{"formula": "hexagonal La2O3", "sg": "P-3m1", "case": "Al on La's site next to Ge on La's site, charge -3, at a 4-fold site of O, C1 symmetry, local vibrational mode: the 2nd highest of 4, mainly a stretch of O-Al", "xc": "RPBE at r2SCAN's lattice", "remark": "its lab check passed, but had no case like this", "harmonic wavenumber [cm-1]": 661}
{"formula": "clean Al(111) surface", "case": "O atom (in C3NiO3; bonded to C; one of 3 alike) of the adsorbed product of the step Ni(CO)4 → Ni(CO)3* + CO*, areal coverage of 0.91 per square nanometer", "xc": "RPBE ΔSCF on r2SCAN+rVV10 geometries", "remark": "not checked against measurements; the product may have lower forms", "core-level O 1s binding-energy shift (relative to O bonded to C in gaseous Ni(CO)4, after adding the adsorbate-free surface's work function) [eV]": -3.26}
{"formula": "Ga-Zn-O in the amorphous phase (Ga:Zn at. ratio 1:2)", "case": "Zn atom (bonded to 3 O; to 4 O without the defect; 1.45 Å from the defect) at an O vacancy (charge 0; the missing O was bonded to 4 Zn; nearest metals Zn at 1.4 Å, Zn at 1.4 Å, Zn at 1.7 Å, Zn at 3.1 Å and Zn at 3.4 Å)", "xc": "r2SCAN", "remark": "such values missed their lab check; a learned potential made the glass", "quadrupole coupling C_Q of ⁶⁷Zn [MHz]": 14.6, "field-gradient asymmetry η": 0.19}
{"formula": "alpha-cristobalite SiO₂ (101) surface carrying 4.9 × 10¹⁴ single silanols/cm²", "case": "band of the antisymmetric C-H stretch of CH2 bonded to C and Zn (mixed with the antisymmetric C-H stretch of CH3 bonded to C; one mode per cell) at the reacting site after the step Hf-O-H* + ZnEt2 → Hf-O-ZnEt* + C2H6 (earlier: HfCl4 binds at O-H and loses Cl as HCl, then H2O replaces the grafted group's Cl with OH, releasing HCl (three times)), cell area 1.6 nm²", "xc": "PBEsol", "remark": "not checked against measurements; another conformer than in r2SCAN+rVV10; the product may have lower forms", "infrared intensity (per cell, field normal to the surface) [km/mol]": 0.2}
{"formula": "5-atom Mn nanocluster on the CH₃-capped Si(111) surface, one CH₃ per top Si atom", "case": "lowest-energy 3D or upright configuration", "xc": "r2SCAN+rVV10", "remark": "may include a change of the surface itself; its magnetic state differs between methods", "shortest Mn-Mn distance within the cluster [Å]": 2.57, "shortest distance to a surface H atom [Å]": 2.26, "net Bader charge on the cluster [e]": 0.06, "net Hirshfeld spin moment on the cluster [μB]": 22.9, "adhesion energy against the free cluster frozen in this shape (positive if bound) [eV]": 0.55}
{"formula": "4H-SiC(0001), with one H on each top Si atom, after adsorbing 6.1 HCl per nm²", "case": "0.98 nm² cell", "xc": "r2SCAN+rVV10", "remark": "a rebuilt layer, which a real surface needn't reach; from a provisional projection; on the hexagonally stacked one of this polytype's two terraces", "mean ICOHP of the intact back bonds to C before the modification (surface Si bonded to 1 H of the added atoms) [eV]": -7.10, "mean ICOHP of the intact back bonds to C after the modification (surface Si bonded to 1 H of the added atoms) [eV]": -7.10}
{"formula": "Cu(100) with 1/4 ML of substitutional Bi in the topmost layer", "xc": "RPBE", "remark": "the added element's arrangement is assumed", "work function [eV]": 3.93}
{"formula": "amorphous phase of In-Ga-Zn-O with 1:4:1 cation stoichiometry", "case": "O atom (bonded to 1 In and 2 Ga; 2.54 Å from the defect) at an O vacancy (charge +2; the missing O was bonded to 2 Ga and 1 Zn; nearest metals Ga at 2.1 Å, Ga at 2.4 Å, Ga at 2.8 Å, Ga at 3.0 Å and Zn at 3.2 Å)", "xc": "LAK on r2SCAN geometries", "remark": "such values missed their lab check; a learned potential made the glass", "quadrupole coupling C_Q of ¹⁷O [MHz]": 5.75}
{"formula": "CHCHCCHCH* → CHCHCCHC* + H* on Al/Cu-terminated η2-CuAl(001) (axes b < c < a)", "xc": "rev-vdW-DF2", "remark": "not checked against measurements", "reaction energy (each species adsorbed separately) [eV]": 1.06}
{"formula": "wurtzite AlN", "sg": "P63mc", "case": "Na on Al's site, charge +2, spin 1, about C3v symmetry", "xc": "DD-PBE0 on HSE06 geometries", "remark": "such values missed their lab check; the ground state is unsure; may be spin-contaminated; not corrected for spin contamination", "zero-field splitting D (spin-spin part only) [MHz]": 4847, "size of the zero-field splitting E (spin-spin part only) [MHz]": 0.00}
{"formula": "the gas-phase abstraction Cu(dmap)2 + OH → Cu(CH3N(CH2)CH2CH(CH3)O)(dmap) + H2O", "case": "dmap: 1-dimethylamino-2-propoxide", "xc": "r2SCAN-D4//ωB97X-D3(BJ)", "remark": "the same calculation in ωB97M-V missed its lab check on activation energies; spin-contaminated", "activation enthalpy at 298 K (from separated reactants, singlet path) [kJ/mol]": -55.2}
{"formula": "MoP", "sg": "P-6m2", "case": "dissolved Os, rich limits set by the pure elements or spontaneous vacancies, ignoring other compounds", "xc": "r2SCAN", "remark": "not checked against measurements", "equilibrium activation energy of diffusion as an interstitial, from its most stable site (Mo-rich) [eV]": 6.54, "equilibrium activation energy of diffusion as an interstitial, from its most stable site (P-rich) [eV]": 7.95}
{"formula": "CH₂NH/D0_23-ZrAl₃(110) (Al-terminated)", "xc": "rev-vdW-DF2", "remark": "this method missed its lab check", "adsorption energy (negative if bound) [eV]": -1.80, "formation energy (against CH4(g), NH3(g) and H2(g)) [eV]": 0.60}
{"formula": "HZO (HfZrO₄)", "sg": "Pc", "case": "Fe substitutional on Hf (Fe(Hf)), spin state with total moment 4 μB for defect charge +2 and 5 μB for defect charge +1, metastable form of the defect at charge +2", "xc": "r2SCAN", "remark": "the same atoms are lower as another defect; may be a broken-symmetry spin state; the spin is unsure; a lower electronic state was found; such energies were too low in their lab check", "vertical emission energy if radiative (electron capture at charge +2) [eV]": 2.79}
{"formula": "low-density amorphous structure of InGaZnO₄ at 4.75 grams per cubic centimetre", "case": "metal with a share of the trapped electrons at interstitial H (charge -1; with two electrons trapped on metals)", "xc": "r2SCAN ΔSCF", "remark": "not checked against measurements; a learned potential made the glass; some sites may ionize in a larger cell; some sites include a lasting rearrangement of the glass; most sites are probably less stable than at charge +1", "scatter (1σ) of the core-level In 3d binding-energy shift (over 33 sites where that is In) [eV]": 0.33}
{"formula": "third transition state in the aqueous cleavage of the Si-Si bond of Si(OH)3-Si(OH)3 (a cluster model of silicon) by F⁻", "case": "3 further explicit waters, etchant at 1 mol/L, associative path; at this point: H transfer", "xc": "ωB97M-V/SMD//B3LYP-D4", "intrinsic atomic orbital charge on the central Si [e]": 1.96, "intrinsic atomic orbital charge on the leaving Si [e]": 1.10}
{"formula": "hydroxylated monoclinic HfO2(-111), with 2.3 terminal OH and 2.3 bridging OH per nm²", "case": "reaction Cr(CO)6 → Cr(CO)5* + CO (neutral ligand's displacement), 1.31 nm² cell", "xc": "RPBE//r2SCAN+rVV10", "remark": "not checked against measurements", "reaction energy (from the separated reactants to the separated products) [eV]": 1.44, "reaction energy (from the separated reactants to the adsorbed products, before desorption) [eV]": 1.34, "desorption energy of the gaseous product [eV]": 0.10}
{"formula": "Rh(Me-amd)(CO)2 adsorbed on Rh(111) precovered with 15.9 Zn per nm²", "case": "1.57 nm² cell, Me-amd: N,N'-dimethylacetamidinate", "xc": "rev-vdW-DF2", "shortest bond from adsorbate Rh to surface Zn [Å]": 2.63, "shortest bond from adsorbate N to surface Zn [Å]": 2.18, "longest Rh-N bond length within the adsorbate [Å]": 2.21, "longest C-N bond length within the adsorbate [Å]": 1.47, "C-C bond length within the adsorbate [Å]": 1.50, "longest Rh-C bond length within the adsorbate [Å]": 1.91}
{"formula": "formation of [CuI₂(H₂O)₂]⁻ from [CuI(H₂O)₃] and I⁻ in water with release of H₂O", "xc": "PBE0-D3(BJ)/SMD//B3LYP-D4 with 12 explicit outer waters", "remark": "the same calculation in ωB97M-V/SMD missed its lab check; the method's mean absolute error on like measurements is 3.3 log units", "log10 of the binding constant at 25 °C": 2.3}
{"formula": "clean In₀.₅Ga₀.₅As(110)", "case": "C atom (bonded to 3 H and C) of intact adsorbed acetic acid, areal coverage of 0.69 per square nanometer", "xc": "HSE06 ΔSCF on r2SCAN+rVV10 geometries", "remark": "not checked against measurements; the alloy is an ordered stand-in", "core-level C 1s binding-energy shift (relative to C bonded to 3 H and C in gaseous AcOH) [eV]": -0.82}
{"formula": "W substituting for Sc at the Σ3 (112)[1-10] symmetric tilt grain boundary in L12 Al3Sc", "case": "substituting for Sc 3.5 Å from the boundary plane, one solute atom per 1.64 nm²", "xc": "r2SCAN", "remark": "not checked against measurements", "segregation energy from a substitutional site in bulk Al3Sc (negative if bound) [eV]": -0.62}
{"formula": "zirconium dioxide (ZrO₂)", "sg": "Pca2₁", "case": "polar o-phase (b < c < a setting), (001)[010] shear, remaining stresses relaxed", "xc": "RPBE", "true shear stress (at 1.4% shear strain) [GPa]": 1.01, "true shear stress (at 3.5% shear strain) [GPa]": 2.49, "true shear stress (at 5.2% shear strain) [GPa]": 3.66, "true shear stress (at 6.1% shear strain) [GPa]": 4.22, "true shear stress (at 7% shear strain) [GPa]": 4.75, "true shear stress (at 8.8% shear strain) [GPa]": 5.52}
{"formula": "single C atom adsorbed on Ru(10-10)", "xc": "r2SCAN+rVV10", "remark": "this method missed its lab check on barriers; the slab's magnetism may be an artefact", "hopping diffusion barrier in the easiest direction [eV]": 0.724}
{"formula": "zirconium silicate (ZrSiO₄)", "sg": "I4₁/amd", "case": "Au substitutional on Zr (Au(Zr))", "xc": "HSE06", "remark": "spin-orbit coupling matters here, and is left out; less sure for a partly filled d or f shell; a charge may not be stable; the carriers may be the host's own; the host's gap may be too narrow", "transition level above valence band (+3/+2) [eV]": 0.23, "transition level below conduction band (+3/+2) [eV]": 6.22, "transition level above valence band (+2/+1) [eV]": 0.64, "transition level below conduction band (+2/+1) [eV]": 5.82}
{"formula": "bulk CdTe (F-43m) in which 3.12% of the tellurium sites are occupied by bromine (impurity density 4.5×10²⁰ cm⁻³)", "case": "regular array of uncharged dopant atoms, r2SCAN+rVV10-optimized cell of the undoped host, spin-orbit effects omitted", "xc": "r2SCAN", "remark": "the same calculation in HSE06 missed its lab check", "calculated change in the band gap (undoped host with as many electrons in jellium) [eV]": -0.011}
{"formula": "amorphous In-Ga-Zn oxide (In:Ga:Zn = 1:3:2)", "case": "Zn atom (bonded to 4 O; 3.98 Å from the defect) at an O vacancy with one H 2.1 Å away (charge -1; as H on metal; the missing O was bonded to 1 In, 1 Ga and 1 Zn; the metals nearest to the vacant site are Zn at 1.5 Å, Ga at 1.6 Å, In at 2.4 Å, Ga at 3.1 Å and Zn at 3.3 Å)", "xc": "r2SCAN", "remark": "not checked against measurements; a learned potential made the glass; the structure isn't a minimum in HSE06; metals trap two of the electrons, and in HSE06 such forms are almost never as stable as charge +1; without the cell's charged background, about 0.2 eV higher per unit of positive charge; with the core hole its sign may differ", "initial-state Zn 1s binding-energy shift (relative to its element's mean in the defect-free film) [eV]": -0.15, "initial-state Zn 1s binding-energy shift (relative to the same atom without the defect) [eV]": 0.14}
{"formula": "few-layer WSe₂ (N = 4, stacking order AbA BcB CbC BcB)", "case": "stacking sequence read from the bottom up, capital letters denote anions", "xc": "rev-vdW-DF2", "remark": "not checked against measurements; sensitive to the choice of valence shells", "interlayer binding energy (per interface) [meV/Å²]": 22.87}
{"formula": "heavily Sb-doped Si₃Ge (P-4m2) with 0.521% substitution on the Si sublattice (1.9×10²⁰ cm⁻³)", "case": "ordered alloy, charge-neutral dopants repeated periodically, Si_2Ge_2-coordinated site, cell at the pristine-host r2SCAN lattice, site symmetry mm2 (C2v), spin-orbit omitted", "xc": "LAK on r2SCAN geometries", "remark": "the same calculation in HSE06 missed its lab check; another form is close in energy, and other methods may prefer it", "calculated change in the band gap on doping (between the host-like band edges) [eV]": -0.014}
{"formula": "bare anatase-phase TiO₂ (101) substrate", "case": "Si atom (in ClH2Si; bonded to 2 H and Cl, and to O of the surface) of reacted SiH2Cl2 (split into ClH2Si (on O and Ti) and Cl (on Ti)), areal coverage of 0.86 per square nanometer", "xc": "r2SCAN+rVV10", "remark": "other products may be lower", "shortest bond length Si-H [Å]": 1.46, "longest bond length Si-H [Å]": 1.47, "bond length Si-Cl [Å]": 2.14, "bond length Si-O (to the surface) [Å]": 1.64, "height above the adsorbate-free surface's top heavy atom [Å]": 1.7}
{"formula": "six-coordinate site of α-AlF₃(01-12)", "case": "ligand transfer F* + TiCl4 → Cl* + TiFCl3, which hands Cl to a top Al atom (originally bonded to 6 F; already with 2 Cl in place of as many F), 1.92 nm² surface cell", "xc": "r2SCAN+rVV10", "remark": "not checked against measurements", "adsorption energy before reaction (negative if bound) [eV]": -1.61}
{"formula": "ceria (CeO2)", "sg": "Fm-3m", "case": "interstitial Ag", "xc": "r2SCAN with HSE06 band edges", "remark": "a lower state may be missing; such peaks were too low in GaN", "emission peak if radiative (electron capture at charge +2) [eV]": 2.08}
{"formula": "amorphous Ga-Zn oxide (Ga:Zn = 1:1)", "case": "O atom (bonded to 3 Ga; 2.92 Å from the defect) at interstitial H (charge -1; as a hydroxyl; nearest metals Zn at 2.4 Å, Ga at 2.5 Å, Ga at 2.6 Å, Zn at 2.6 Å and Ga at 2.9 Å)", "xc": "r2SCAN", "remark": "such values missed their lab check; a learned potential made the glass; metals trap two of the electrons", "quadrupole coupling C_Q of ¹⁷O [MHz]": 5.37, "field-gradient asymmetry η": 0.48}